DFT results

Formula	Symmetry	Case	Theory	Remark	Result
3C-SiC	#216	Fe substitutional on C (Fe_C), q = +2, 2 unpaired spins, Fe relaxed into an interstitial-vacancy-like geometry	HSE06	from a small supercell, whose images affect the defect strongly	d(Fe–Si) for the 3 closest Si neighboring Fe or its starting site 2.15 angstrom; spring constant for stretching between iron and each of the 3 closest silicon atoms adjacent to it or to its initial position 12.5 eV/Å²; d(Fe–C) for the 3 closest C neighboring Fe or its starting site 2.29 angstrom; spring constant for stretching between iron and each of the 3 closest carbon atoms adjacent to it or to its initial position 2.3 eV/Å²; interatomic distance between Fe and the 4th nearest of the silicon atoms neighboring it or its starting position 2.80 angstrom; k_stretch(Fe–Si) for the 4th closest Si to Fe among those adjacent to it or to its initial site -0.8 eV/Å²
zinc-blende GeSi	-	Fe interstitial (Fe_i), ordered configuration, charge state 0, spin S = 2/2	PBEsol	from a small supercell, whose images affect the defect strongly	Fe–Si distance to the 4 nearest Si neighbors 2.41 angstrom; Fe–Si bond-stretching force constant (4 nearest Si neighbours) 2.6 eV/Å²; Fe–Ge distance to the 6 nearest Ge neighbors 2.80 angstrom; Fe–Ge bond-stretching force constant (6 nearest Ge neighbours) 1.0 eV/Å²